{"formula": "Ba2Bi2O5", "sg": "P21/c", "xc": "hybrid DFT (HSE06)", "calculated least direct gap [eV]": 2.95}
{"formula": "Ti9C2N4", "sg": "P-3c1", "xc": "DFT (r2SCAN)", "bulk modulus [GPa]": 230}
{"formula": "Y2Ni2Cu", "sg": "Immm", "xc": "DFT (PBEsol)", "formation energy [eV per atom]": -0.38}
{"formula": "Ag8Hg3Sn4ReSe16", "sg": "P1", "xc": "r²SCAN+rVV10", "formation energy [eV per atom]": -0.18}